Calculated properties

At the r2SCAN0 level, AlPO4 (space group I-4, no. 82) shows a theoretical smallest direct gap of 8.667 eV.